First-principles data

Q: What does PBE+D3(BJ) give for a freestanding sheet of tetragonal SnF4 (I4/mmm, no. 139) (thickness of 4 layers)?
A: The valence band maximum below the vacuum level is 10.64 eV.